formula; space group; method; result
ordered CaSn₀.₅Ge₀.₅Te₂; #10; GGA-PBEsol; incompressibility 45 GPa
Mo3S2SeTe3; Cm; GGA-PBEsol; calculated E_g (direct) 1.079 eV
HfTiMnNi; #99; HSE; wavenumber of the lowest-lying optical phonon at the Brillouin zone centre (negative if imaginary) 115.5 cm^-1
KCaSb; P4/nmm; PET-OMat-S (machine-learned potential); atomic volume 40 Å³ per atom